Calculated properties

Task: estimate the PBEsol on HSE06 geometries result for the $\mathrm{Sc_{Si}}$–$\mathrm{Be_{Si}}$ complex in 4H-carborundum (P6$_3$mc, hexagonal) (4H polytype, charge 0, spin 1/2, on the quasi-cubic site of Si and the quasi-cubic site of Si, about C1 symmetry, nucleus: C with 1 C at 1.50 Å, 2 Si at 1.90 to 1.91 Å and 1 Be at 1.91 Å, with the most spin).
Answer: ¹³C Fermi contact term a 11.2 MHz, dipolar part of the ¹³C hyperfine interaction, (A∥ − A$_{iso}$)/2 20.1 MHz and Voronoi atomic spin population ρ 0.214 electrons

Task: estimate the r²SCAN on HSE06 geometries result for Pt on C's site in C (Fd-3m) (charge -2, spin 1, about C3v symmetry, nucleus: C with 4 C at 1.52 to 1.55 Å, 3.94 Å from the atom with the most spin, mean of 6 alike) (remark: the ground state is unsure; in a test radical the isotropic part was over 25% off the all-electron value).
Answer: ¹³C Fermi contact term a 25.4 MHz and dipolar part of the ¹³C hyperfine interaction, (A∥ − A$_{iso}$)/2 1.58 MHz